Computed values

formula, system, functional, remark, barrier for 10 Å migration out of its deepest site [eV]
an extra Ni atom in densified amorphous SiO2, "charge 0, mean over cells", PBEsol on r2SCAN geometries, not checked against measurements; the glass is a bond-switching model; an electronic state is unsure, 1.30